Task: estimate the WC result for NbSSe [P6<sub>3</sub>mc, hexagonal].
Answer: density of electronic states g(E) within roughly 0.2 eV on either side of the Fermi level 0.907 states/eV per atom

Q: What does DFT (PBEsol) give for the TiCuAl<sub>2</sub> (110) surface [P4/mmm, tetragonal] (8.1 Å thick film)?
A: The density of electronic states g(E) within roughly 0.2 eV on either side of the Fermi level is 0.582 states/eV per atom.

Q: What does DFT-LDA give for ZrTaN<sub>2</sub> [C2/m, monoclinic]?
A: The density of electronic states g(E) within roughly 0.2 eV on either side of the Fermi level is 0.319 states/eV per atom.

Task: estimate the RPBE result for CoNiAl<sub>2</sub> [P4/mmm, tetragonal].
Answer: density of electronic states g(E) within roughly 0.2 eV on either side of the Fermi level 0.587 states/eV per atom

Task: estimate the DFT-LDA result for the hcp Ag (11-20) surface [P6<sub>3</sub>/mmc, hexagonal] (5.9 Å thick film) (remark: doubtful).
Answer: density of electronic states g(E) within roughly 0.2 eV on either side of the Fermi level 0.439 states/eV per atom

Q: What does DFT (PBEsol) give for TiNbCN [R3m, rhombohedral]?
A: The density of electronic states g(E) within roughly 0.2 eV on either side of the Fermi level is 0.349 states/eV per atom.

Task: estimate the DFT (PBE) result for the Ti<sub>3</sub>CoPd<sub>2</sub>Ge<sub>3</sub> (110) surface [Amm2, orthorhombic] (5.3 Å thick film).
Answer: density of electronic states g(E) within roughly 0.2 eV on either side of the Fermi level 0.767 states/eV per atom

Task: estimate the DFT-LDA result for the CuIn<sub>2</sub> (010) surface [C2/m, monoclinic] (5.3 Å thick film) (remark: doubtful).
Answer: density of electronic states g(E) within roughly 0.2 eV on either side of the Fermi level 0.502 states/eV per atom

Task: estimate the DFT (PBEsol) result for the WMo<sub>3</sub> (100) surface [C2/m, monoclinic] (13.3 Å thick film) (remark: doubtful).
Answer: density of electronic states g(E) within roughly 0.2 eV on either side of the Fermi level 0.742 states/eV per atom

Q: What does r2SCAN meta-GGA give for the (010) surface of AuCuSn8 [C222] (6.1 Å film) (remark: doubtful)?
A: The density of electronic states g(E) within roughly 0.2 eV on either side of the Fermi level is 0.385 states/eV per atom.

Task: estimate the DFT (PBE) result for a slab cut parallel to the (0001) plane of VSi<sub>2</sub> (roughly 8 Å in thickness, outermost V sites occupied by Ta) (remark: doubtful).
Answer: density of electronic states g(E) within roughly 0.2 eV on either side of the Fermi level 0.758 states/eV per atom

Task: estimate the PW91 result for the HfWC (11-20) surface [P3m1, trigonal] (6.2 Å thick film).
Answer: density of electronic states g(E) within roughly 0.2 eV on either side of the Fermi level 0.593 states/eV per atom

Q: What does DFT (PBEsol) give for the WMoC (11-20) surface [P3m1, trigonal] (6.1 Å thick film)?
A: The density of electronic states g(E) within roughly 0.2 eV on either side of the Fermi level is 0.808 states/eV per atom.

Task: estimate the RPBE result for a slab cut parallel to the (010) plane of WMoSi<sub>4</sub> (film thickness ca. 8 Å, Miller indices {001} referred to the underlying tetragonal lattice) (remark: doubtful).
Answer: density of electronic states g(E) within roughly 0.2 eV on either side of the Fermi level 0.452 states/eV per atom

Task: estimate the DFT (PBE) result for the (100) surface of Nb4CN2 [I4/mmm] (4.4 Å film).
Answer: density of electronic states g(E) within roughly 0.2 eV on either side of the Fermi level 0.642 states/eV per atom

Q: What does revPBE give for the L12 AuCu<sub>3</sub> (111) surface (8.6 Å thick film)?
A: The density of electronic states g(E) within roughly 0.2 eV on either side of the Fermi level is 0.285 states/eV per atom.

Task: estimate the r2SCAN meta-GGA result for the C40 TaSi<sub>2</sub> (0001) surface (6.6 Å thick film).
Answer: density of electronic states g(E) within roughly 0.2 eV on either side of the Fermi level 0.808 states/eV per atom

Task: estimate the DFT (PBE) result for Ta<sub>4</sub>V [Fmmm, orthorhombic].
Answer: density of electronic states g(E) within roughly 0.2 eV on either side of the Fermi level 1.339 states/eV per atom

Q: What does DFT-LDA give for the WMo<sub>2</sub> (0001) surface [P-3m1, trigonal] (8.2 Å thick film)?
A: The density of electronic states g(E) within roughly 0.2 eV on either side of the Fermi level is 0.836 states/eV per atom.

Q: What does vdW-DF give for a sheet of YNbSe4 [P2/m] (1 layer)?
A: The density of electronic states g(E) within roughly 0.2 eV on either side of the Fermi level is 0.160 states/eV per atom.

Task: estimate the r2SCAN meta-GGA result for IrNiSi<sub>2</sub> [Pmn2<sub>1</sub>, orthorhombic].
Answer: density of electronic states g(E) within roughly 0.2 eV on either side of the Fermi level 0.160 states/eV per atom

Q: What does DFT (PBE) give for the marcasite-type NiSb<sub>2</sub> (010) surface (6.4 Å thick film)?
A: The density of electronic states g(E) within roughly 0.2 eV on either side of the Fermi level is 0.899 states/eV per atom.

Task: estimate the DFT (PBE) result for a two-dimensional (2D) nanosheet of NbWSe<sub>4</sub> [Pmmn, orthorhombic] (2-layer-thick film).
Answer: density of electronic states g(E) within roughly 0.2 eV on either side of the Fermi level 0.545 states/eV per atom

Task: estimate the r2SCAN meta-GGA result for the ZrWC<sub>2</sub> (11-20) surface [P-6m2, hexagonal] (6.2 Å thick film).
Answer: density of electronic states g(E) within roughly 0.2 eV on either side of the Fermi level 0.497 states/eV per atom